Computed values

RuCp2 adsorbed on amorphous Si2N2O with 1.7 NH2, 3.4 OH and 3.4 NH per nm², coverage 0.85 per nm², intact
functional: HSE06-D3//r²SCAN+rVV10
remark: not checked against measurements; one small patch, and a learned potential made the glass; the surface is metastable, as it has a lower form
ΔE_ads (negative means binding): -0.83 eV

MoCl5(ads) on bare monoclinic-phase WO3(001), coverage 0.92 per nm², intact
functional: ωB97M-V//r²SCAN+rVV10
remark: not checked against measurements
ΔE_ads (negative means binding): -1.31 eV

TiBr3/γ-TiAl(110) (Al-terminated)
functional: optB88-vdW//rev-vdW-DF2
remark: the same calculation in rev-vdW-DF2 missed its lab check
binding energy to the surface (negative if bound): -2.82 eV
formation energy relative to Ti(s), HBr(g) and H2(g): -5.80 eV

SiH3OH adsorbed on Mo(321)
functional: optB88-vdW//rev-vdW-DF2
remark: the same calculation in rev-vdW-DF2 missed its lab check; some starts fell apart, so it may be short-lived
binding energy to the surface (negative if bound): -2.25 eV
formation energy relative to H2O(g), SiH4(g) and H2(g): -2.94 eV

SiH2I2 adsorbed on bare InP(110), coverage 0.68 per nm², intact
functional: r²SCAN+rVV10
remark: this method missed its lab check; at best metastable, as a reacted form is lower in r2SCAN+rVV10
ΔE_ads (negative means binding): -0.94 eV

CH3OH adsorbate on the silicon-terminated (112) face of tetragonal-phase WSi2
functional: optB88-vdW//rev-vdW-DF2
remark: the same calculation in rev-vdW-DF2 missed its lab check
binding energy to the surface (negative if bound): -0.72 eV
formation energy relative to CH4(g), H2O(g) and H2(g): 0.43 eV

SiBr2I2 adsorbed on Si-terminated C49-TiSi2(021) (axes a < c < b)
functional: RPBE//rev-vdW-DF2
remark: the same calculation in rev-vdW-DF2 missed its lab check; some starts fell apart, so it may be short-lived
binding energy to the surface (negative if bound): 0.28 eV
reaction energy of formation from gaseous HBr, SiH4, HI and H2: -2.19 eV

adsorbed CH3F on clean TiN(100), coverage 0.86 per nm², intact
functional: rev-vdW-DF2
remark: the same calculation in r2SCAN+rVV10 missed its lab check; the program warned about an electronic state
ΔE_ads (negative means binding): -0.39 eV

Zr(NMe2)4 adsorbed on bare anatase TiO2(101), coverage 0.52 per nm², intact
functional: RPBE-D3//r²SCAN+rVV10
remark: not checked against measurements; partly dissociated, with a bond stretched by over 18%
ΔE_ads (negative means binding): -2.94 eV

Rh(acac)(CO)2 adsorbed on Rh(111) precovered with 7.6 O per nm², 1.57 nm² cell, acac: acetylacetonate
functional: optB88-vdW//rev-vdW-DF2
remark: the same calculation in rev-vdW-DF2 missed its lab check on clean surfaces; the layer rearranges into a higher form than its reference, and a lower one may exist; the search may have missed a lower arrangement of the layer
binding energy to the surface (negative if bound): -1.57 eV
ΔΔE_ads vs. clean surface (positive = weaker binding): 1.70 eV

atomic O/GaSb(110), clean surface, coverage 0.63 per nm²
functional: HSE06-D3//r²SCAN+rVV10
remark: the same calculation in r2SCAN+rVV10 missed its lab check
ΔE_ads (negative means binding): -4.43 eV
adsorption energy with respect to 1/2 O2(g): -1.71 eV

adsorbed cyclo[CH2CH2CH2CHCH] on the Si-terminated Mo5Si3(110) surface
functional: r²SCAN+rVV10//rev-vdW-DF2
remark: the same calculation in rev-vdW-DF2 missed its lab check
binding energy to the surface (negative if bound): -1.70 eV
formation energy (reference species: CH4(g), H2(g)): 3.72 eV

Al(N(CH3)2)2Cl* on Al-terminated Al3Ta(110)
functional: RPBE//rev-vdW-DF2
remark: the same calculation in rev-vdW-DF2 missed its lab check
binding energy to the surface (negative if bound): -1.56 eV
formation energy (reference states: Al(s), CH4(g), NH3(g), HCl(g), H2(g)): 1.64 eV

acetic acid adsorbed on a free monolayer of WS2, coverage 0.72 per nm², intact
functional: RPBE-D3//r²SCAN+rVV10
remark: not checked against measurements
ΔE_ads (negative means binding): -0.31 eV

EtCOOH adsorbed on Ru(0001), with a full layer of H in fcc hollows, coverage 0.99 per nm², intact
functional: vdW-DF2
remark: not checked against measurements
ΔE_ads (negative means binding): -0.37 eV

CHF3-adsorbed α-cristobalite SiO2 (101) surface, 4.9 single silanol groups/nm², coverage 0.61 per nm², intact
functional: HSE06-D3//r²SCAN+rVV10
remark: the same calculation in r2SCAN+rVV10 missed its lab check
ΔE_ads (negative means binding): -0.28 eV

Al(EtCp)(CH3)2 adsorbed on Al/Ni-terminated NiAl(110)
functional: RPBE//rev-vdW-DF2
remark: the same calculation in rev-vdW-DF2 missed its lab check
binding energy to the surface (negative if bound): 0.82 eV
formation energy relative to Al(s), CH4(g) and H2(g): 10.16 eV

Al(tBu)3 adsorbed on hydroxylated α-Al2O3(0001), with 15.3 bridging OH per nm², coverage 0.73 per nm², intact
functional: HSE06-D3//r²SCAN+rVV10
remark: not checked against measurements; a bond of the surface opens
ΔE_ads (negative means binding): -1.04 eV

EtOH adsorbed on amorphous InGaZnO4 with 6.9 OH per nm², coverage 0.86 per nm², intact
functional: r²SCAN+rVV10
remark: not checked against measurements; one small patch, and a learned potential made the glass; the surface is metastable, as it has a lower form
ΔE_ads (negative means binding): -1.16 eV

HfCp2Cl2 adsorbed on bare α-MoO3(010), coverage 0.77 per nm², intact
functional: rev-vdW-DF2//r²SCAN+rVV10
remark: not checked against measurements; the gap nearly closes, so it's sensitive to the cell and method
ΔE_ads (negative means binding): -0.46 eV

H2S + bare diamond(100)-(2×1) symmetric-dimer system, coverage 0.99 per nm², intact
functional: HSE06-D3//r²SCAN+rVV10
remark: the same calculation in r2SCAN+rVV10 missed its lab check; at best metastable, as a reacted form is lower in r2SCAN+rVV10
ΔE_ads (negative means binding): -0.29 eV

SiMe3(NMe2) adsorbed on amorphous HfO2 with 6.7 F per nm², coverage 0.84 per nm², intact
functional: RPA@PBEsol//r²SCAN+rVV10
remark: not checked against measurements; one small patch, and a learned potential made the glass; the surface is metastable, as it has a lower form
ΔE_ads (negative means binding): -1.30 eV

CO_ads on iridium (111)
functional: rev-vdW-DF2
remark: this method missed its lab check
binding energy to the surface (negative if bound): -2.18 eV
formation energy relative to CH4(g), H2O(g) and H2(g): 0.57 eV

benzene adsorbed on bare monoclinic ZrO2(-111), coverage 0.75 per nm², intact
functional: RPBE-D3//r²SCAN+rVV10
ΔE_ads (negative means binding): -0.77 eV

MoBr4 adsorbed on Si-terminated Mo3Si(110)
functional: RPBE//rev-vdW-DF2
remark: the same calculation in rev-vdW-DF2 missed its lab check
binding energy to the surface (negative if bound): -1.73 eV
formation energy relative to Mo(s), HBr(g) and H2(g): -2.77 eV

CH4 adsorbed on Al/Ir-terminated IrAl(110)
functional: rev-vdW-DF2
remark: this method missed its lab check
binding energy to the surface (negative if bound): -0.12 eV

SiMe3Cl adsorbed on a free monolayer of MoS2, coverage 0.72 per nm², intact
functional: ωB97M-V//r²SCAN+rVV10
remark: not checked against measurements
ΔE_ads (negative means binding): -0.46 eV

thiophene adsorbed on bare Si(100), with buckled dimers (p(2×2)), coverage 0.85 per nm², intact
functional: r²SCAN+rVV10
remark: this method missed its lab check
ΔE_ads (negative means binding): -2.43 eV

Al(CH3CH(CH2)CH3)2(N(CH3)2) adsorbed on Al-terminated Al3Ti(110)
functional: rev-vdW-DF2
remark: this method missed its lab check
binding energy to the surface (negative if bound): -1.87 eV
energy of formation from Al(s), CH4(g), NH3(g) and H2(g): 4.85 eV

pyridine adsorbed on amorphous Si3N4 with 4.3 NH2 and 4.3 NH per nm², coverage 0.86 per nm², intact
functional: HSE06-D3//r²SCAN+rVV10
remark: not checked against measurements; one small patch, and a learned potential made the glass; the surface is metastable, as it has a lower form
ΔE_ads (negative means binding): -0.75 eV

MoO2Cl2 on 1 ML OH-capped 4H-SiC(0001) (one OH atop each top Si), coverage 1.02 per nm², intact
functional: ωB97M-V//r²SCAN+rVV10
remark: not checked against measurements; an idealized termination
ΔE_ads (negative means binding): -0.45 eV

OH adsorbed on bare W(110), coverage 0.88 per nm², intact
functional: rev-vdW-DF2
remark: the same calculation in r2SCAN+rVV10 missed its lab check
ΔE_ads (negative means binding): -4.40 eV